metal-insulator-metal stack (amorphous HfO₂, TiN(001) electrodes, O excess of 5.2 atoms/nm²), model's 21 N atoms bonded to five Ti in the electrode in a stack; PBEsol on r2SCAN geometries (remark: atoms' shifts narrowly missed their lab check; one small model of the interface; the stack has a lower, rebuilt form); mean N 1s XPS binding-energy shift (initial-state approximation, referenced to the mean line position inside the electrode): -0.75 eV; minimum initial-state N 1s core-level shift relative to the mean line inside the electrode: -0.91 eV; upper end of the range of initial-state N 1s XPS shifts relative to the mean line within the electrode: -0.41 eV